DFT results

Cs3SbO4 (space group Imm2) / HSE / formation energy -1.55 eV/atom
AgCuHgGeS4 (space group I-4), -1% uniaxial strain along [100] / r²SCAN / energy relative to the unstrained cell 0.275 meV/atom / uniaxial stress, positive in tension -0.406 GPa
WPdTe3Se (space group #156) / HSE / calculated band gap 0.00 eV
Mn3FeCo4 (space group #123) / HSE / calculated band gap 0.00 eV